formula & case & functional & remark & result \\
\hline
clean (110)-oriented AlAs surface & neutral Se atom on As's site, 1.36 nm² surface cell & RPBE//r2SCAN+rVV10 & r2SCAN+rVV10 missed its lab check; may include the trapping of the dopant's carrier & segregation energy from the sixth atomic layer to the top atomic layer (negative if favourable) -0.69 eV; segregation energy from the sixth atomic layer to the second atomic layer (negative if favourable) -0.03 eV; segregation energy from the sixth atomic layer to the third atomic layer (negative if favourable) -0.33 eV; segregation energy from the sixth atomic layer to the fourth atomic layer (negative if favourable) -0.25 eV \\
clean (110)-oriented AlAs surface & neutral Cd atom on Al's site, 1.36 nm² surface cell & RPBE//r2SCAN+rVV10 & r2SCAN+rVV10 missed its lab check & segregation energy from the sixth atomic layer to the top atomic layer (negative if favourable) -0.68 eV; segregation energy from the sixth atomic layer to the second atomic layer (negative if favourable) -0.16 eV; segregation energy from the sixth atomic layer to the third atomic layer (negative if favourable) -0.04 eV; segregation energy from the sixth atomic layer to the fourth atomic layer (negative if favourable) -0.01 eV \\
H-covered Ge(110) & neutral Se atom on Ge's site, 1.36 nm² cell & RPBE//r2SCAN+rVV10 & r2SCAN+rVV10 missed its lab check; the dopant has lost some of that site's bonds & segregation energy from the sixth atomic layer to the top atomic layer (negative if favourable) -0.82 eV; segregation energy from the sixth atomic layer to the top atomic layer, with that site's H gone to the gas as ½ H2 (negative if favourable) -1.31 eV \\